Computed values

With ωB97M-V/SMD//B3LYP-D4, we obtain for Si-F cleavage by H2O(l) in SiH$_3$-F (associative mechanism, in pure water, 3 extra water molecules treated explicitly) (remark: this method missed its lab check) a relative Gibbs energy of the pre-reactive complex (25 °C, separated reactants as zero) of 21.1 kJ/mol, a G$_{rel}$ of the 1st intermediate (adduct, T = 25 °C, referenced to separated reactants) of 17.0 kJ/mol, a Gibbs free energy of the second intermediate (adduct) relative to the separated reactants at 25 °C of 64.9 kJ/mol and a Gibbs energy ΔG of the post-reactive complex relative to the reactants at infinite separation (25 °C) of 27.6 kJ/mol.
Calculations on Ge–O bond cleavage in GeH$_3$-OH by HF with H$_3$O⁺ in aqueous solution (microsolvated by 3 additional H2O, c(preassociated etchant) = 1 mol/L, associative path) with ωB97M-V/SMD//B3LYP-D4 (remark: this method missed its lab check) yield a relative Gibbs energy of the pre-reactive complex (25 °C, separated reactants as zero) of 14.5 kJ/mol, a ΔG(separated reactants → intermediate adduct) at 25 °C of 5.1 kJ/mol, a relative free energy of TS2 at 25 °C (Ge-O cleavage, separated reactants taken as zero) of 8.8 kJ/mol and a Gibbs energy ΔG of the post-reactive complex relative to the reactants at infinite separation (25 °C) of -0.9 kJ/mol.
Calculations on the Si–H oxidation reaction between Si(OH)F$_2$-H and CH3C(O)OOH in water (3 additional explicit water molecules, 1 M etchant, stepwise oxidation) with ωB97M-V/SMD//B3LYP-D4 (remark: this method missed its lab check) yield a relative Gibbs energy of the pre-reactive complex (25 °C, separated reactants as zero) of 22.0 kJ/mol, a Gibbs free energy of the first transition state (Si-O bond formation and H transfer) relative to the separated reactants at 25 °C of 38.0 kJ/mol, a G$_{rel}$ of the 1st intermediate (adduct, T = 25 °C, referenced to separated reactants) of 35.6 kJ/mol, a Gibbs free energy of the second intermediate (adduct) relative to the separated reactants at 25 °C of 34.9 kJ/mol, a Gibbs energy of the third activated complex (Si-O bond forming) minus the summed Gibbs energies of the individual reactants at 25 °C of 51.4 kJ/mol and a ΔG(separated reactants → adduct IM3) at 25 °C of 21.2 kJ/mol.
With ωB97M-V/SMD//B3LYP-D4, we obtain for the Si-Si cleavage step in aqueous OH⁻ etching of the silicon beneath the native oxide (modeled with the Si(OSiH$_3$)$_3$-SiH$_3$ cluster) (associative pathway, 3 additional explicit waters, etchant concentration 1 mol/L) (remark: this method missed its lab check) a relative Gibbs energy of the pre-reactive complex (25 °C, separated reactants as zero) of 42.5 kJ/mol, a Gibbs free energy of the first transition state (Si-O bond formation and H transfer) relative to the separated reactants at 25 °C of 42.5 kJ/mol, a G$_{rel}$ of the 1st intermediate (adduct, T = 25 °C, referenced to separated reactants) of 1.7 kJ/mol, a ΔG‡ of TS2 (Si–Si scission, 25 °C) measured from the separated reactants of 25.3 kJ/mol, a ΔG of the second intermediate vs. separated reactants (bond broken, new group bound to the center, 25 °C) of -16.4 kJ/mol and a Gibbs energy ΔG of the post-reactive complex relative to the reactants at infinite separation (25 °C) of -133.2 kJ/mol.
With DLPNO-CCSD(T)/CBS//B3LYP-D4 plus ωB97M-V/SMD solvation, we obtain for the aqueous cleavage of the Si-O bond of Si(OH)F2-OH by OH⁻ (associative pathway, 3 additional explicit waters, etchant concentration 1 mol/L) (remark: this method missed its lab check) a relative Gibbs energy of the pre-reactive complex (25 °C, separated reactants as zero) of -35.0 kJ/mol, a Gibbs free energy of the first transition state (Si-O bond formation and H transfer) relative to the separated reactants at 25 °C of 24.5 kJ/mol, a ΔG(separated reactants → intermediate adduct) at 25 °C of -54.6 kJ/mol, a ΔG(TS2, Si–O cleavage + 2 H transfers) vs. separated reactants at 25 °C of 23.4 kJ/mol and a Gibbs energy ΔG of the post-reactive complex relative to the reactants at infinite separation (25 °C) of -54.5 kJ/mol.
Calculations on the wet-etch step in which H$_3$PO$_4$ in water breaks the Si-N bond of the SiCN cluster model Si(CH$_3$)$_3$-NHSiH$_3$ (explicit solvation by 3 extra waters, 1 molar etchant, direct channel, not via an adduct) with ωB97M-V/SMD//B3LYP-D4 (remark: this method missed its lab check) yield a relative Gibbs energy of the pre-reactive complex (25 °C, separated reactants as zero) of 11.9 kJ/mol, a Gibbs energy at 25 °C of the activated complex (forming Si···O, breaking Si···N) minus that of the isolated reactants of 46.1 kJ/mol and a Gibbs energy ΔG of the post-reactive complex relative to the reactants at infinite separation (25 °C) of -40.4 kJ/mol.
With LC-ωPBE-D3(BJ)/SMD//B3LYP-D4, we obtain for the aqueous reaction in which a water molecule, assisted by HF, cleaves the Si-Cl bond of SiCl$_2$(OH)-Cl (associative pathway, 3 additional explicit waters, etchant concentration 1 mol/L) (remark: this method missed its lab check) a relative Gibbs energy of the pre-reactive complex (25 °C, separated reactants as zero) of 26.8 kJ/mol, a Gibbs free energy of the first transition state (Si-O bond formation and H transfer) relative to the separated reactants at 25 °C of 51.9 kJ/mol, a G$_{rel}$ of the 1st intermediate (adduct, T = 25 °C, referenced to separated reactants) of 33.6 kJ/mol, a G(TS2, 2 H transfers) − G(separated reactants) at 25 °C of 35.9 kJ/mol, a Gibbs free energy of the second intermediate (adduct) relative to the separated reactants at 25 °C of 19.0 kJ/mol and a Gibbs free energy change from the isolated reactants to the third transition state (coupled Si-Cl cleavage and H transfer) at 25 °C of 31.7 kJ/mol.
With ωB97M-V/SMD//B3LYP-D4, we obtain for P-O acid hydrolysis in PO(OH)$_2$-OPO(OH)$_2$ (cluster model of PSG, etchant: H$_3$O⁺, solvent: water) (associative pathway, 3 additional explicit waters, etchant concentration 1 mol/L) (remark: this method missed its lab check; probably too high, as the hydronium must stay beside the bond) a relative Gibbs energy of the pre-reactive complex (25 °C, separated reactants as zero) of -6.6 kJ/mol, a ΔG(separated reactants → intermediate adduct) at 25 °C of 73.2 kJ/mol, a ΔG(TS2, P–O cleavage + 3 H transfers) vs. separated reactants at 25 °C of 75.7 kJ/mol and a Gibbs energy ΔG of the post-reactive complex relative to the reactants at infinite separation (25 °C) of -20.5 kJ/mol.
With PBE0-D3(BJ)/SMD//B3LYP-D4, we obtain for the Si-O bond-breaking step in wet etching of low-k SiCOH (modeled by the Si(CH$_3$)$_3$-OH cluster) by HF in water (explicit solvation by 3 extra waters, 1 molar etchant, direct channel, not via an adduct) (remark: this method missed its lab check) a relative Gibbs energy of the pre-reactive complex (25 °C, separated reactants as zero) of 19.3 kJ/mol, a Gibbs energy at 25 °C of the activated complex (forming Si···F, breaking Si···O) minus that of the isolated reactants of 100.5 kJ/mol and a Gibbs energy ΔG of the post-reactive complex relative to the reactants at infinite separation (25 °C) of 3.3 kJ/mol.
With ωB97M-V/C-PCM//B3LYP-D4, we obtain for the aqueous oxidation of the Si-H bond of Si(OSiH3)(SiH3)(OH)-H (a cluster model of silicon with oxygen) by H2O2 (3 additional explicit water molecules, 1 M etchant, stepwise oxidation) (remark: this method missed its lab check) a relative Gibbs energy of the pre-reactive complex (25 °C, separated reactants as zero) of 26.8 kJ/mol, a ΔG(separated reactants → intermediate adduct) at 25 °C of 68.1 kJ/mol, a Gibbs free energy of TS2 (H–O formation, Si–H and O–O cleavage, H transfer) relative to the separated reactants at 25 °C of 122.4 kJ/mol and a Gibbs energy ΔG of the post-reactive complex relative to the reactants at infinite separation (25 °C) of -437.2 kJ/mol.
Calculations on the aqueous cleavage of the Zn-O bond of Zn(OH)(H2O)2-OZn(OH)(H2O)2 (a cluster model of an oxide of In, Ga, Zn or Sn, such as IGZO or ITO) by acetic acid (pathway with the entering group first bound to the metal, at 1 M etchant with 3 more explicit waters) with ωB97M-V/SMD//B3LYP-D4 (remark: this method missed its lab check; includes the metal's uptake of water; the metal may hold too few waters; forms with a further bridge, which can be much lower, were left out) yield a relative Gibbs energy of the pre-reactive complex (25 °C, separated reactants as zero) of -26.2 kJ/mol, an activation free energy from the separated reactants to the first transition state (Zn–O bond formation) at 25 °C of -22.9 kJ/mol, a free energy at 25 °C of the intermediate with the bond unbroken and a new non-aqua ligand on the metal centre, relative to the isolated reactants of -40.9 kJ/mol, a relative free energy of TS2 at 25 °C (Zn-O cleavage, separated reactants taken as zero) of -10.8 kJ/mol and a Gibbs energy ΔG of the post-reactive complex relative to the reactants at infinite separation (25 °C) of -30.3 kJ/mol.
Calculations on the aqueous oxidation of the Si-H bond of Si(OSiH3)(SiH3)(OH)-H (a cluster model of silicon with oxygen) by HO2⁻ (3 additional explicit water molecules, 1 M etchant, stepwise oxidation) with DLPNO-CCSD(T)/CBS//B3LYP-D4 plus ωB97M-V/SMD solvation (remark: this method missed its lab check) yield a relative Gibbs energy of the pre-reactive complex (25 °C, separated reactants as zero) of -16.5 kJ/mol, an activation free energy from the separated reactants to the first transition state (Si–O bond formation) at 25 °C of 25.6 kJ/mol, a ΔG(separated reactants → intermediate adduct) at 25 °C of -6.4 kJ/mol, a ΔG‡ of TS2 measured from the separated reactants at 25 °C (H–O formation with Si–H and O–O scission) of 26.8 kJ/mol and a Gibbs energy ΔG of the post-reactive complex relative to the reactants at infinite separation (25 °C) of -471.6 kJ/mol.
Calculations on B-O bond breaking by aqueous H$_3$PO$_4$ etchant in a B(OH)F-OSi(OH)$_3$ cluster model of BSG (borosilicate glass) (associative pathway, 3 additional explicit waters, etchant concentration 1 mol/L) with ωB97M-V/SMD//B3LYP-D4 (remark: this method missed its lab check) yield a relative Gibbs energy of the pre-reactive complex (25 °C, separated reactants as zero) of 25.1 kJ/mol, a G$_{rel}$ of the 1st intermediate (adduct, T = 25 °C, referenced to separated reactants) of -4.3 kJ/mol, a G(TS2, 2 H transfers) − G(separated reactants) at 25 °C of 34.7 kJ/mol, a Gibbs free energy of the second intermediate (adduct) relative to the separated reactants at 25 °C of 33.9 kJ/mol, a Gibbs free energy change from the isolated reactants to transition state 3 (boron–oxygen bond scission) at 25 °C of 42.4 kJ/mol and a Gibbs energy ΔG of the post-reactive complex relative to the reactants at infinite separation (25 °C) of 24.2 kJ/mol.
With ωB97M-V/SMD//B3LYP-D4, we obtain for the cleavage of the Ge–O bond in GeH$_3$-OH by aqueous H$_3$PO$_4$ (associative pathway, 3 additional explicit waters, etchant concentration 1 mol/L) (remark: this method missed its lab check) a relative Gibbs energy of the pre-reactive complex (25 °C, separated reactants as zero) of 15.9 kJ/mol, a Gibbs free energy of the first transition state (Ge-O bond formation and 2 H transfers) relative to the separated reactants at 25 °C of 54.1 kJ/mol, a ΔG(separated reactants → intermediate adduct) at 25 °C of 50.0 kJ/mol and a G(TS2) − G(separated reactants) for Ge–O bond breaking with H transfer at 25 °C of 50.7 kJ/mol.
With ωB97M-V/C-PCM//B3LYP-D4, we obtain for Si-Ge scission by HF with HCl (aqueous, SiGe modeled as the cluster SiH$_2$(GeH$_3$)-GeH$_3$) (microsolvated by 3 additional H2O, c(preassociated etchant) = 1 mol/L, direct path without an adduct) (remark: this method missed its lab check) a relative Gibbs energy of the pre-reactive complex (25 °C, separated reactants as zero) of 56.7 kJ/mol, a free energy of activation for Si–F bond formation with Si–Ge bond cleavage and 3 hydrogen transfers at 25 °C, measured from the isolated reactants of 137.7 kJ/mol and a Gibbs energy ΔG of the post-reactive complex relative to the reactants at infinite separation (25 °C) of -37.6 kJ/mol.
With PBE0-D3(BJ)/SMD//B3LYP-D4, we obtain for the aqueous cleavage of the Si-O bond of Si(OSiH3)2F-OSiH3 (a cluster model of SiO2) by two HF (3 further explicit waters, etchant at 1 mol/L, its parts already together, associative path) (remark: this method missed its lab check) a relative Gibbs energy of the pre-reactive complex (25 °C, separated reactants as zero) of 35.2 kJ/mol, a Gibbs free energy of the first transition state (Si-F bond formation and H transfer) relative to the separated reactants at 25 °C of 65.8 kJ/mol, a G$_{rel}$ of the 1st intermediate (adduct, T = 25 °C, referenced to separated reactants) of 42.6 kJ/mol, a G(TS2, 2 H transfers) − G(separated reactants) at 25 °C of 50.7 kJ/mol, a Gibbs free energy of the second intermediate (adduct) relative to the separated reactants at 25 °C of 52.3 kJ/mol and a Gibbs free energy change from the isolated reactants to transition state 3 (silicon–oxygen bond scission) at 25 °C of 63.8 kJ/mol.
Calculations on the aqueous reaction of water with Si(NH$_2$)$_2$(OH)-NHSiH$_3$ (a model cluster for silicon nitride) that breaks the Si–N bond with the help of H$_2$PO$_4$⁻ (associative pathway, 3 additional explicit waters, etchant concentration 1 mol/L) with PBE0-D3(BJ)/SMD//B3LYP-D4 (remark: this method missed its lab check) yield a relative Gibbs energy of the pre-reactive complex (25 °C, separated reactants as zero) of -4.0 kJ/mol, an activation free energy from the separated reactants to the first transition state (Si–O bond formation) at 25 °C of 23.0 kJ/mol, a G$_{rel}$ of the 1st intermediate (adduct, T = 25 °C, referenced to separated reactants) of -34.2 kJ/mol, a G(TS2, 2 H transfers) − G(separated reactants) at 25 °C of -5.6 kJ/mol, a Gibbs free energy of the second intermediate (adduct) relative to the separated reactants at 25 °C of -40.6 kJ/mol and a Gibbs energy of the third activated complex (Si-O bond forming) minus the summed Gibbs energies of the individual reactants at 25 °C of 2.5 kJ/mol.
Calculations on the cleavage of the Si-N bond in Si(NHSiH$_3$)(OH)$_2$-NHSiH$_3$ (a Si3N4 model cluster) by aqueous F⁻ (associative pathway, 3 additional explicit waters, etchant concentration 1 mol/L) with LC-ωPBE-D3(BJ)/SMD//B3LYP-D4 (remark: this method missed its lab check) yield a relative Gibbs energy of the pre-reactive complex (25 °C, separated reactants as zero) of 26.2 kJ/mol, an activation free energy from the separated reactants to the first transition state (Si–F bond formation) at 25 °C of 55.5 kJ/mol, a G$_{rel}$ of the 1st intermediate (adduct, T = 25 °C, referenced to separated reactants) of 41.0 kJ/mol, a Gibbs free energy of the second intermediate (adduct) relative to the separated reactants at 25 °C of 65.6 kJ/mol, a Gibbs free energy change from the isolated reactants to the third transition state (coupled Si-N cleavage and H transfer) at 25 °C of 70.8 kJ/mol and a Gibbs energy ΔG of the post-reactive complex relative to the reactants at infinite separation (25 °C) of 15.5 kJ/mol.
With LC-ωPBE-D3(BJ)/SMD//B3LYP-D4, we obtain for the aqueous cleavage of the Si-C bond of Si(OH)3-CH2Si(OH)3 (a cluster model of SiC or SiCO) by OH⁻ (3 further explicit waters, etchant at 1 mol/L, associative path) (remark: this method missed its lab check) a relative Gibbs energy of the pre-reactive complex (25 °C, separated reactants as zero) of -4.2 kJ/mol, a Gibbs free energy of the first transition state (Si-O bond formation and H transfer) relative to the separated reactants at 25 °C of 34.1 kJ/mol, a ΔG(separated reactants → intermediate adduct) at 25 °C of 20.9 kJ/mol, a relative free energy of TS2 at 25 °C (Si-C cleavage and H transfer, separated reactants taken as zero) of 107.0 kJ/mol and a Gibbs energy ΔG of the post-reactive complex relative to the reactants at infinite separation (25 °C) of -88.1 kJ/mol.
Calculations on the Si–Cl bond-breaking reaction in the aqueous acid hydrolysis of SiCl$_3$-Cl by H$_3$O⁺ (associative pathway, 3 additional explicit waters, etchant concentration 1 mol/L) with ωB97M-V/C-PCM//B3LYP-D4 (remark: this method missed its lab check; probably too high, as the hydronium must stay beside the bond) yield a relative Gibbs energy of the pre-reactive complex (25 °C, separated reactants as zero) of 53.7 kJ/mol, an activation free energy from the separated reactants to the first transition state (Si–O bond formation) at 25 °C of 89.7 kJ/mol, a ΔG(separated reactants → intermediate adduct) at 25 °C of 85.3 kJ/mol, a ΔG(TS2, Si–Cl cleavage + 2 H transfers) vs. separated reactants at 25 °C of 102.1 kJ/mol and a Gibbs energy ΔG of the post-reactive complex relative to the reactants at infinite separation (25 °C) of 44.7 kJ/mol.
Calculations on the aqueous cleavage of the Si-O bond of Si(CH3)3-OSiH3 (a cluster model of a low-k organosilicate) by HF with acetic acid (3 further explicit waters, etchant at 1 mol/L, its parts already together, direct path with no adduct) with LC-ωPBE-D3(BJ)/SMD//B3LYP-D4 (remark: this method missed its lab check) yield a relative Gibbs energy of the pre-reactive complex (25 °C, separated reactants as zero) of 22.6 kJ/mol, a free energy of activation for Si–F bond formation with Si–O bond cleavage and 2 hydrogen transfers at 25 °C, measured from the isolated reactants of 94.5 kJ/mol and a Gibbs energy ΔG of the post-reactive complex relative to the reactants at infinite separation (25 °C) of 16.0 kJ/mol.
Calculations on the aqueous cleavage of the Ge-H bond of GeH(GeH3)2-H (a cluster model of germanium) by water (6 further explicit waters, in pure water, direct path with no adduct) with ωB97M-V/SMD//B3LYP-D4 (remark: this method missed its lab check) yield a relative Gibbs energy of the pre-reactive complex (25 °C, separated reactants as zero) of 19.7 kJ/mol, a free energy barrier measured from the isolated reactants at 25 °C for forming Ge–O and breaking Ge–H with H transfer of 192.5 kJ/mol and a Gibbs energy ΔG of the post-reactive complex relative to the reactants at infinite separation (25 °C) of 21.4 kJ/mol.
With PBE0-D3(BJ)/SMD//B3LYP-D4, we obtain for the aqueous-phase peroxyacetic acid oxidation of the Si-H bond in a Si(GeH$_3$)$_2$F-H cluster representing SiGe (3 additional explicit water molecules, 1 M etchant, stepwise oxidation) (remark: this method missed its lab check) a relative Gibbs energy of the pre-reactive complex (25 °C, separated reactants as zero) of 25.8 kJ/mol, a Gibbs free energy of the first transition state (Si-O bond formation and 2 H transfers) relative to the separated reactants at 25 °C of 43.6 kJ/mol, a ΔG(separated reactants → intermediate adduct) at 25 °C of 39.7 kJ/mol, a Gibbs free energy of TS2 (H–O formation, Si–H and O–O cleavage, H transfer) relative to the separated reactants at 25 °C of 76.7 kJ/mol and a Gibbs energy ΔG of the post-reactive complex relative to the reactants at infinite separation (25 °C) of -416.6 kJ/mol.
Calculations on the wet-etch step in which HF in water breaks the Si-Sn bond of the SiGeSn cluster model SiH$_3$-SnH$_3$ (associative pathway, 3 additional explicit waters, etchant concentration 1 mol/L) with DLPNO-CCSD(T)/CBS//B3LYP-D4 plus ωB97M-V/SMD solvation (remark: this method missed its lab check) yield a relative Gibbs energy of the pre-reactive complex (25 °C, separated reactants as zero) of 32.9 kJ/mol, a Gibbs free energy of the first transition state (Si-F bond formation and 2 H transfers) relative to the separated reactants at 25 °C of 76.3 kJ/mol, a G$_{rel}$ of the 1st intermediate (adduct, T = 25 °C, referenced to separated reactants) of 74.4 kJ/mol, a ΔG of the second intermediate vs. separated reactants (bond broken, new group bound to the center, 25 °C) of 71.5 kJ/mol, a ΔG(separated reactants → TS3) at 25 °C with 2 H transfers in TS3 of 75.3 kJ/mol and a Gibbs energy ΔG of the post-reactive complex relative to the reactants at infinite separation (25 °C) of -33.0 kJ/mol.
Calculations on hydrolytic Si–N bond scission by H$_3$O⁺ in aqueous acid for silicon oxynitride modeled as the Si(OSiH$_3$)$_2$(OH)-NHSiH$_3$ cluster (associative pathway, 3 additional explicit waters, etchant concentration 1 mol/L) with ωB97M-V/SMD//B3LYP-D4 (remark: this method missed its lab check) yield a relative Gibbs energy of the pre-reactive complex (25 °C, separated reactants as zero) of 32.4 kJ/mol, an activation free energy from the separated reactants to the first transition state (Si–O bond formation) at 25 °C of 47.6 kJ/mol, a ΔG(separated reactants → intermediate adduct) at 25 °C of 29.4 kJ/mol, a G(TS2) − G(separated reactants) for Si–N bond breaking with H transfer at 25 °C of 45.9 kJ/mol and a Gibbs energy ΔG of the post-reactive complex relative to the reactants at infinite separation (25 °C) of -26.4 kJ/mol.
With ωB97M-V/SMD//B3LYP-D4, we obtain for Ge–Si bond cleavage in Ge(SiH$_3$)(OH)$_2$-SiH$_3$ (a cluster model of SiGe) by F⁻ in aqueous solution (no further explicit waters, etchant at 1 mol/L, associative path) (remark: this method missed its lab check; with so few waters the separated reactants lie too high, so the etchant seems too reactive) a relative Gibbs energy of the pre-reactive complex (25 °C, separated reactants as zero) of -23.0 kJ/mol, an activation free energy from the separated reactants to the first transition state (Ge–F bond formation) at 25 °C of -12.6 kJ/mol, a G$_{rel}$ of the 1st intermediate (adduct, T = 25 °C, referenced to separated reactants) of -32.2 kJ/mol, a relative free energy of TS2 at 25 °C (Ge-Si cleavage, separated reactants taken as zero) of 41.7 kJ/mol, a ΔG of the second intermediate vs. separated reactants (bond broken, new group bound to the center, 25 °C) of 36.8 kJ/mol and a Gibbs free energy of TS3 (H transfer) relative to the separated reactants at 25 °C of 50.3 kJ/mol.
Calculations on aqueous Ge–Ge hydrolysis of the germanium model cluster GeH$_2$(OH)–GeH$_3$ (pure water, 3 explicit water molecules added, direct reaction, no adduct formed) with ωB97M-V/C-PCM//B3LYP-D4 (remark: this method missed its lab check) yield a relative Gibbs energy of the pre-reactive complex (25 °C, separated reactants as zero) of 17.0 kJ/mol, a Gibbs energy change ΔG at 25 °C on going from the separate reactants to the first transition state (in which Ge–O forms, Ge–Ge breaks and H is transferred) of 151.6 kJ/mol, a ΔG(INT) relative to isolated reactants (bond cleaved, new group on central atom, T = 25 °C) of 145.8 kJ/mol and a Gibbs energy ΔG of the post-reactive complex relative to the reactants at infinite separation (25 °C) of 22.0 kJ/mol.
With LC-ωPBE-D3(BJ)/SMD//B3LYP-D4, we obtain for the aqueous cleavage of the Si-O bond of Si(OH)3-OCH3 (a cluster model of deposited SiO2) by HF2⁻ (associative pathway, 3 additional explicit waters, etchant concentration 1 mol/L) (remark: this method missed its lab check) a relative Gibbs energy of the pre-reactive complex (25 °C, separated reactants as zero) of 11.4 kJ/mol, a Gibbs free energy of the first transition state (Si-F bond formation and H transfer) relative to the separated reactants at 25 °C of 48.0 kJ/mol, a G$_{rel}$ of the 1st intermediate (adduct, T = 25 °C, referenced to separated reactants) of 30.2 kJ/mol, a free energy of the hydrogen-transfer transition state TS2 with respect to the isolated reactants at 25 °C of 57.8 kJ/mol, a Gibbs free energy of the second intermediate (adduct) relative to the separated reactants at 25 °C of 23.9 kJ/mol and a Gibbs free energy change from the isolated reactants to transition state 3 (silicon–oxygen bond scission) at 25 °C of 27.3 kJ/mol.
Calculations on Si-O scission by HF with H$_3$PO$_4$ (aqueous, SiO$_2$ modeled as the cluster Si(OH)$_3$-OSi(OH)$_3$) (microsolvated by 3 additional H2O, c(preassociated etchant) = 1 mol/L, associative path) with PBE0-D3(BJ)/SMD//B3LYP-D4 (remark: this method missed its lab check) yield a relative Gibbs energy of the pre-reactive complex (25 °C, separated reactants as zero) of 7.0 kJ/mol, a Gibbs free energy of the first transition state (Si-F bond formation and H transfer) relative to the separated reactants at 25 °C of 54.4 kJ/mol, a G$_{rel}$ of the 1st intermediate (adduct, T = 25 °C, referenced to separated reactants) of 29.7 kJ/mol, a Gibbs free energy of the second intermediate (adduct) relative to the separated reactants at 25 °C of 30.9 kJ/mol, a Gibbs free energy change from the isolated reactants to transition state 3 (silicon–oxygen bond scission) at 25 °C of 38.5 kJ/mol and a Gibbs energy ΔG of the post-reactive complex relative to the reactants at infinite separation (25 °C) of -3.9 kJ/mol.
Calculations on the aqueous cleavage of the Si-H bond of Si(OSiH3)3-H (a cluster model of silicon's native oxide) by water (helped by NH3) (associative pathway, 3 additional explicit waters, etchant concentration 1 mol/L) with LC-ωPBE-D3(BJ)/SMD//B3LYP-D4 (remark: this method missed its lab check) yield a relative Gibbs energy of the pre-reactive complex (25 °C, separated reactants as zero) of 37.7 kJ/mol, a Gibbs free energy of the first transition state (Si-O bond formation and H transfer) relative to the separated reactants at 25 °C of 54.0 kJ/mol, a ΔG(separated reactants → intermediate adduct) at 25 °C of 38.0 kJ/mol, a ΔG‡ of TS2 (Si–H scission with H transfer, 25 °C) measured from the separated reactants of 82.2 kJ/mol and a Gibbs energy ΔG of the post-reactive complex relative to the reactants at infinite separation (25 °C) of -60.1 kJ/mol.
With ωB97M-V/SMD//B3LYP-D4, we obtain for the aqueous cleavage of the Si-O bond of Si(OH)-O at a corner of the cube Si8O12, whose other corners bear H (a cluster model of SiO2) by H3PO4 (3 further explicit waters, etchant at 1 mol/L, associative path) (remark: this method missed its lab check) a relative Gibbs energy of the pre-reactive complex (25 °C, separated reactants as zero) of 14.4 kJ/mol, an activation free energy from the separated reactants to the first transition state (Si–O bond formation) at 25 °C of 63.7 kJ/mol, a ΔG(separated reactants → intermediate adduct) at 25 °C of 61.0 kJ/mol, a ΔG(TS2, Si–O cleavage + 2 H transfers) vs. separated reactants at 25 °C of 81.2 kJ/mol and a Gibbs energy ΔG of the post-reactive complex relative to the reactants at infinite separation (25 °C) of 32.2 kJ/mol.
With ωB97M-V/C-PCM//B3LYP-D4, we obtain for the Si-H cleavage reaction between the HF$_2$⁻ anion and SiGe in aqueous media (cluster model: Si(GeH$_3$)(OH)$_2$-H) (associative pathway, 3 additional explicit waters, etchant concentration 1 mol/L) (remark: this method missed its lab check) a relative Gibbs energy of the pre-reactive complex (25 °C, separated reactants as zero) of 11.0 kJ/mol, a Gibbs free energy of the first transition state (Si-F bond formation and 2 H transfers) relative to the separated reactants at 25 °C of 53.6 kJ/mol, a ΔG(separated reactants → intermediate adduct) at 25 °C of 20.9 kJ/mol, a ΔG‡ of TS2 (Si–H scission with H transfer, 25 °C) measured from the separated reactants of 54.0 kJ/mol and a Gibbs energy ΔG of the post-reactive complex relative to the reactants at infinite separation (25 °C) of -85.3 kJ/mol.